Formula; Symmetry; System; Theory; Quadrupole coupling eQVzz/h of ²⁷Al [MHz]; Net spin on the atom (in its Voronoi cell) [electrons]
wurtzite AlN; No. 186; substitutional Zr on the Al site next to substitutional Mg on the Al site, charge +1, spin 1/2, about Cs symmetry, nucleus: Al with 4 N at 1.89 to 1.90 Å, 2.85 Å from the atom with the most spin; PBEsol on HSE06 geometries; 1.53; -0.003
α-Al2O3; No. 167; substitutional Be on the Al site, charge +1, spin 1, about C1 symmetry, nucleus: Al with 6 O at 1.84 to 2.02 Å, 1.98 Å from the atom with the most spin; DD-PBE0 on HSE06 geometries; 5.25; -0.011